Simulation summary

With DD-r²SCAN + one-dimensional multiphonon theory with HSE06 coupling, we obtain for interstitial H in HfO2 (space group Pca21) (net spin 1 μB at charge 0 and 0 μB at charge -1, in a metastable form at charge 0) (remark: one charge is never the lowest (negative U); from an extrapolated curve; such values missed their lab check badly, and real capture can be far faster) an electron capture cross section by direct multiphonon emission at room temperature for the defect in charge state 0 of 7.9e-18 cm².